First-principles data

r2SCAN meta-GGA gives the (110) surface of Ba2TbSbO6 in Fm-3m (6.0 Å film) a magnetic moment per atom of 0.60 μB/atom. r2SCAN+rVV10 predicts that the (100) surface of orthorhombic Fe2CoNi3 in Cmmm (5.2 Å thin film) has a magnetic moment per atom of 1.71 μB/atom. r2SCAN+rVV10 predicts that the (010) surface of monoclinic NaMn3O6 in C2/m (8.4 Å thin film) has a magnetic moment per atom of 1.00 μB/atom. r2SCAN meta-GGA predicts that a (100) film of Co3PtPd2 (about 11 Å thick (on the ordered crystal's own axes), with Cu for the outermost Pd) has a magnetic moment per atom of 1.12 μB/atom.